DFT results

Task: estimate the GGA-PBE result for MgCdS$_2$ [#160] (-3% biaxial strain in the (10-10) plane).
Answer: theoretical smallest direct gap 1.885 eV

Q: What does PBE+D3(BJ) give for ReMo₃S₈ [P6̄m2, hexagonal] (-3% biaxial strain in the (0001) plane)?
A: The lattice constant a is 3.054 Å, the lattice constant c is 24.46 Å, the density is 6.141 g/cm³, the mean distance to the nearest neighbour is 2.387 Å, the shortest distance from Re to its first shell of neighbours is 2.404 Å and the longest distance from Re to its first shell of neighbours is 2.404 Å.

Q: What does AM05 give for InAl5Sb6 [P31m]?
A: The volume is 30.5 Å³/atom.

Task: estimate the DFT-LDA result for Mn$_2$Ge$_2$Se$_3$Te [#6] (-2.4% uniaxial strain along [100]).
Answer: net magnetic moment 1.17 μB/atom

Q: What does GGA-PBE give for Fe$_4$NiB$_2$As [#140]?
A: The largest spin moment on one atom is 1.660 μB.

Q: What does HSEsol give for a sheet of GeS (+0.5% biaxial strain in its plane) (remark: doubtful: the k-points may have missed a band edge, or a crossing of bands)?
A: The ionization energy is 5.65 eV.

Q: What does r2SCAN meta-GGA give for Ti$_2$Fe$_4$SnC [#123] (-3.6% biaxial strain in the (100) plane)?
A: The volume is 11.1 Å³/atom.

Q: What does rev-vdW-DF2 give for gallium(III) nitride [#194] (at 1.5 GPa)?
A: The theoretical smallest direct gap is 1.636 eV.
In the lab, GaN (hexagonal, P63mc) at ambient pressure shows a band gap of 3.4 eV.

Q: What does SevenNet-0 (machine-learned potential) give for B2 IrAl?
A: The bulk modulus is 237 GPa.

Task: estimate the r2SCAN+D3(BJ) result for AlB7N8 [Pmm2].
Answer: lattice constant a 2.570 Å, lattice constant b 12.95 Å, lattice constant c 4.517 Å, density 2.372 g/cm³ and mean distance to the nearest neighbour 1.473 Å

Task: estimate the SCAN result for YScAlN$_3$ [#44].
Answer: theoretical smallest direct gap 1.562 eV

Task: estimate the PBE+D3(BJ) result for Li$_2$Ga$_2$SSe$_3$ [#156] (remark: doubtful).
Answer: density of states within about 0.2 eV of the Fermi level 0.116 states/eV per atom

Q: What does vdW-DF-C09 give for NiCdO$_4$ [#38] (at 15 GPa)?
A: The net magnetic moment is 0.00 μB/atom.

Task: estimate the GW (G0W0@PBE) result for LaYAl2O6 [R32].
Answer: theoretical band gap 6.92 eV

Task: estimate the GGA-PBE result for GeSi$_5$N$_8$ [#6] (-3.6% biaxial strain in the (001) plane).
Answer: theoretical band gap 4.04 eV

Task: estimate the SCAN result for Mg$_3$S$_2$Se [#187].
Answer: hole mass (harmonic mean over directions) 0.543 m_e